DFT results

r2SCAN+rVV10 predicts that a top La atom (originally bonded to 8 Cl) carrying 1 I (the surface has 1 Cl fewer) on LaCl₃(10-10) surface (simulation cell with a 1.96 nm² cross-section parallel to the surface) has a Bader charge of the La atom of 2.11 e, a distance the La atom is displaced outwards of 0.01 Å, a minimum bond length of the La atom to the surface of 2.87 Å and a number of bonds still linking the La atom to the surface of 7.
r2SCAN+rVV10 gives a top La atom (originally bonded to 9 F) carrying 3 HCOO (the surface has 3 F fewer) on LaF₃(0001) surface (simulation cell with a 1.33 nm² cross-section parallel to the surface) a Bader charge of the La atom of 2.38 e, a combined Bader charge of the ligands of -2.34 e, a distance the La atom is displaced outwards of 0.04 Å, a minimum bond length of the La atom to the surface of 2.42 Å and a number of bonds still linking the La atom to the surface of 7.